| Compound | Space group | System | Functional | Remark | Result |
|---|---|---|---|---|---|
| bare β-Si3N4(0001) | - | surface Si atom (bonded to 3 N, and to C of the adsorbate; 0.2 Å below the adsorbate-free surface's top heavy atom; one of 2 alike) beside reacted ZnEt2 (split into C2H5Zn (on N and Si) and C2H5 (on Si)), coverage 0.67 per nm² | r2SCAN on r2SCAN+rVV10 geometries | the surface is metastable, as it has a lower form; other products may be lower | ground-state partial charge on Si from Bader analysis 2.98 e; Bader charge on Si in the core-hole state, including the charge of the hole 2.65 e; initial-state Si 2p3/2 CLS range over like atoms (max − min) 0.21 eV |
| zinc blende GeSi | - | Ta_Si center, an ordered alloy, charge +1, atom: Si with 4 Ge at 2.42 to 3.11 Å and 1 Ta at 2.48 Å, 2.5 Å from the defect | DFT (r2SCAN) | leaves out electrons in basins with no nucleus | ground-state q_Bader(Si) -0.02 e; Bader charge difference Δq of Si (defective minus pristine crystal) -0.37 e |
| 4H-carborundum | P63mc | O_i–N_C pair, 4H, q = +1, C site (4 × Si at 1.88–1.90 Å) | DFT (r2SCAN) | - | Q_Si (Bader, single atom at r = 1.3 Å from the defect centre) 2.88 e; Q_Si (Bader, single atom at r = 1.8 Å from the defect centre) 2.74 e; Q_C (Bader, single atom at r = 2.5 Å from the defect centre) -1.49 e; average net Bader charge of 2 silicon atoms at a distance of 2.6 Å from the defect centre 2.80 e; average net Bader charge of 2 carbon atoms at a distance of 2.7 Å from the defect centre -2.75 e; average net Bader charge of 2 carbon atoms at a distance of 2.8 Å from the defect centre -2.70 e |
| pristine p(2×2)-reconstructed Si(100) with buckled dimers | - | surface Si atom (bonded to 3 Si, and to C of the adsorbate; 0.3 Å below the adsorbate-free surface's top heavy atom; one of 4 alike) beside intact adsorbed thiophene, coverage 0.85 × 10¹⁴ cm⁻² | r2SCAN on r2SCAN+rVV10 geometries | - | ground-state partial charge on Si from Bader analysis 0.65 e; Bader charge on Si in the core-hole state, including the charge of the hole -0.78 e; initial-state Si 2p3/2 CLS range over like atoms (max − min) 0.11 eV |
| bare C54-TiSi2(001) | - | Si atom (in C3H9Si; bonded to 3 C, and to Si of the surface) of reacted SiHMe3 (split into C3H9Si (on Si and Ti) and H (on Si and Ti)), coverage 0.64 per nm² | r2SCAN on r2SCAN+rVV10 geometries | the thin slab distorts; the surface is metastable, as it has a lower form; other products may be lower | ground-state partial charge on Si from Bader analysis 1.99 e; Bader charge on Si in the core-hole state, including the charge of the hole 1.00 e; change in adsorbate Bader electron population from the ground state to the core-hole state (overestimates electron transfer) 0.95 |
| bare CoSi2(111) slab whose topmost trilayer is Si–Co–Si | - | surface Si atom (bonded to 3 Co and 3 Si, and to O of the adsorbate; 0.1 Å below the adsorbate-free surface's top heavy atom) beside intact adsorbed MeOH, coverage 0.91 × 10¹⁴ cm⁻² | r2SCAN on r2SCAN+rVV10 geometries | - | ground-state partial charge on Si from Bader analysis 0.86 e; Bader charge on Si in the core-hole state, including the charge of the hole 0.01 e |
| α-quartz SiO2 | P3221 | C on Si's site next to F on O's site, charge -1 | DFT (r2SCAN) | - | Q_Si (Bader, single atom at r = 1.3 Å from the defect centre) 3.15 e; Q_O (Bader, single atom at r = 1.8 Å from the defect centre) -1.42 e; Q_O (Bader, single atom at r = 2.0 Å from the defect centre) -1.40 e; Q_O (Bader, single atom at r = 2.4 Å from the defect centre) -1.62 e; Q_O (Bader, single atom at r = 2.5 Å from the defect centre) -1.42 e; Q_O (Bader, single atom at r = 2.6 Å from the defect centre) -1.61 e |
| bare m-ZrO2(-111) surface | - | Si atom (in Cl4Si2; bonded to 2 Cl and Si, and to O of the surface; one of 2 alike) of reacted Si2Cl6 (split into Cl4Si2 (on O and Zr) and 2 × Cl (on Zr)), coverage 0.75 × 10¹⁴ cm⁻² | r2SCAN on r2SCAN+rVV10 geometries | other products may be lower | ground-state partial charge on Si from Bader analysis 2.47 e; Bader charge on Si in the core-hole state, including the charge of the hole 1.69 e; change in adsorbate Bader electron population from the ground state to the core-hole state (overestimates electron transfer) 0.31; initial-state Si 2p3/2 CLS range over like atoms (max − min) 0.28 eV |
| amorphous SiO2 between Ru(0001) electrodes with 1.1 more O per nm² | - | Si atom (bonded to 3 O at 1.63 to 1.67 Å and 1 Si at 2.49 Å; 1.3 Å from the defect's centre; 4.4 Å into the amorphous SiO2 from the electrode's outer plane) at an O vacancy (3.8 Å into the amorphous SiO2 from the electrode's outer plane) in a stack | DFT (r2SCAN) | one small model of the interface | Bader partial charge q of silicon (ground state) 2.44 e; number of extra electrons on the core-ionised atom in bands within approximately 1 eV of the Fermi level 0.01 |
| bare RuAl(110) | - | Si atom (in C6H18N3Si; bonded to 3 N, and to Ru of the surface) of reacted SiH(NMe2)3 (split into C6H18N3Si (on Ru) and H (on Ru)), coverage 1.00 per nm² | r2SCAN on r2SCAN+rVV10 geometries | other products may be lower | ground-state partial charge on Si from Bader analysis 2.33 e; Bader charge on Si in the core-hole state, including the charge of the hole 1.84 e; change in adsorbate Bader electron population from the ground state to the core-hole state (overestimates electron transfer) 1.10 |
| pristine NiAl (110) facet | - | Si atom (bonded to 4 I) of intact adsorbed SiI4, coverage 1.08 × 10¹⁴ cm⁻² | r2SCAN on r2SCAN+rVV10 geometries | at best metastable, as a reacted form is lower; a charge-transfer final state, so the main line may lie higher | Bader charge on Si in the core-hole state, including the charge of the hole 0.37 e; change in adsorbate Bader electron population from the ground state to the core-hole state (overestimates electron transfer) 1.09 |
| clean NiSi(010) slab (Miller indices referred to the Pnma cell with b shortest) | - | surface Si atom (bonded to 4 Ni and Si, and to F and Mo of the adsorbate; 0.1 Å above the adsorbate-free surface's top heavy atom) beside reacted MoF6 (split into F4Mo (on Ni and Si) and 2 × F (on Si)), coverage 0.89 × 10¹⁴ cm⁻² | r2SCAN on r2SCAN+rVV10 geometries | the thin slab distorts; the surface is metastable, as it has a lower form; other products may be lower | ground-state partial charge on Si from Bader analysis 0.89 e; Bader charge on Si in the core-hole state, including the charge of the hole 0.21 e |